Computed values

crystal  symmetry  system  method  result
wurtzite ZnSe  -  (0001) plane strained biaxially by +1%  GGA-PBE  minimum optical phonon frequency ω_min at the Γ point (imaginary modes negative) 52.84 cm-1
orthorhombic ordered Mg₀.₅Zn₀.₅O  Ima2  -  PBE+D3(BJ)  volume per atom 12.7 Å3/atom
D023 HfAl₃  -  under uniaxial strain of +2% in the [001] direction  GGA-PBEsol  avg. transverse strain ε_T -0.346 %
hexagonal hafnium vanadium carbide HfV₄C₃  P6₃/mmc  under uniaxial strain of +1% in the [0001] direction  optB88-vdW  near-Fermi-level density of states (DOS, window half-width ≈ 0.4 eV) 0.710 states/eV per atom